We ran r²SCAN on MoCrCoIr (Pmmm, No. 47) and found that its average chromium spin moment with its induced spin polarisation included is 1.68 μB and its average cobalt spin moment with its induced spin polarisation included is 1.06 μB.